With DD-PBE0 on HSE06 geometries, we obtain for Fe on Ga's site next to a vacancy of N in wurtzite GaN (P63mc) (charge +2, spin 2, about Cs symmetry, nucleus: Ga with 4 N at 1.94 to 1.96 Å, 3.2 Å from the atom with the most spin, mean of 2 alike) (remark: the isotropic part lacks core polarization) an isotropic ⁶⁹Ga hyperfine coupling a of 13.5 MHz and an axial ⁶⁹Ga hyperfine coupling b (A∥ = a + 2b) of 1.40 MHz.